Computed values

We ran r²SCAN on BaO$_3$(011) in Aea2 (terminated by half a layer of O over half a layer of Ba and O and, on the other side, terminated by half a layer of Ba over half a layer of O and O) and found that its mean surface energy γ is 0.71 J m⁻² and its mean surface stress (f$_{xx}$ + f$_{yy}$)/2 (tension positive) is -0.2 N/m.

We ran r²SCAN+rVV10 on ordered ZnTe$_{0.5}$Se$_{0.5}$(11$\bar{2}$0) in P3m1 (terminated by Zn$_2$TeSe over Zn$_2$TeSe) and found that its outward relaxation of surface Te atoms relative to the slab center is 0.39 Å and its outward relaxation of surface Se atoms relative to the slab center is -0.12 Å.

When Sb on Ge's site in BeGeN2 in I-42d is calculated with DD-RSH-CAM (remark: further charges may be stable), the transition level ε(0/1+) measured from the VBM is 4.39 eV, the transition level ε(0/1+) measured down from the CBM is 0.74 eV, the transition level ε(1-/0) measured from the VBM is 4.54 eV and the transition level ε(1-/0) measured down from the CBM is 0.60 eV.

We ran HSE on Sn$_5$Se$_4$(10$\bar{1}$) in P2$_1$/c (terminated by Se over Sn, Sn and Sn, from the bulk band edges) and found that its conduction band minimum below the vacuum level is 4.5 eV.

When KBiO$_2$(010) in C2/c (terminated by K over Bi, from the bulk band edges) is calculated with HSE, the conduction band minimum below the vacuum level is 1.6 eV.

We ran r²SCAN+rVV10 with HSE06 band edges on a Sc self-interstitial (Sc$_{\mathrm{i}}$) in Sc$_2$CF$_2$ in P$\bar{3}$m1 (remark: further charges may be stable) and found that its spectral width of the emission at room temperature (h⁺ capture, initial q = +2) is 0.41 eV.

When FeRuO$_4$(10$\bar{1}$) in P2$_1$/c (terminated by 2 O over FeRu, from the bulk band edges) is calculated with r²SCAN, the ionization energy is 7.0 eV.

We ran r²SCAN+rVV10 with HSE06 band edges on chalcostibite CuSbS$_2$ and found that its p-type doping limit above the VBM is -0.16 eV and its n-type pinning energy below the conduction band minimum is 0.63 eV.

When ScAsS$_3$(101) in Pnma (terminated by As over S and S) is calculated with r²SCAN+rVV10, the outward relaxation of surface As atoms relative to the slab center is -0.24 Å.

We ran r²SCAN+U on the (010) surface of La2MnGaO6 in P21/c (ending in 2 O over La, from the bulk band edges) and found that its conduction band minimum below the vacuum level is 3.8 eV.

When the (101) surface of scheelite-type HfSiO4 in I41/a (ending in O over Si, O, O and HfO) is calculated with r²SCAN, the surface formation energy is 1.9 J m⁻².

When the (001) surface of MgHg4S5 in I-4m2 (ending in half a plane of Hg over S and Mg, from the bulk band edges) is calculated with r²SCAN+rVV10, the ionization energy is 5.8 eV.